Calculated properties

* silicon, Sn_Si–C_i pair, charge +1, spin 1/2, about Cs symmetry, nucleus: Si with 1 C at 1.78 Å and 3 Si at 2.31 to 2.65 Å, 1.78 Å from the atom with the most spin: DD-PBE0 on HSE06 geometries (remark: sensitive to the k-mesh) spin density integrated over the atom's Voronoi cell 0.012 electrons